DFT results

the reaction Al(C2H5)Br2* → AlBr2* + C2H5* on Al-terminated D023-ZrAl3(110)
functional: harmonic transition-state theory on RPBE//rev-vdW-DF2
remark: the saddle is mainly another motion than the bond's breaking
log10 of the forward rate constant in s⁻¹ (200 °C): 8.4
log10 of the forward rate constant in s⁻¹ (300 °C): 9.1
log10 of the forward rate constant in s⁻¹ (400 °C): 9.6
log10 of the backward rate constant in s⁻¹ (300 °C, per site at unit coverages): 9.4
log10 of the reaction probability per collision from the gas (300 °C): -0.1